Computed values

When the vacancy-B pair (V_N–B_Al) in AlN (charge +2, spin 1/2, about Cs symmetry, nucleus: Al with 4 N at 1.88 to 1.91 Å, 3.0 Å from the atom with the most spin, mean of 2 alike) is calculated with HSE06 (remark: the sign means little, as η is near 1), the ²⁷Al quadrupolar coupling constant is -2.26 MHz and the asymmetry of the EFG tensor is 1. We ran r2SCAN on HSE06 geometries on Cd on Al's site in alpha-Al2O3 (R-3c) (charge 0, spin 1/2, about C1 symmetry, nucleus: Al with 6 O at 1.84 to 1.97 Å, 1.89 Å from the atom with the most spin) and found that its ²⁷Al quadrupolar coupling constant is -2.56 MHz and its spin density integrated over the atom's Voronoi cell is -0.003 electrons.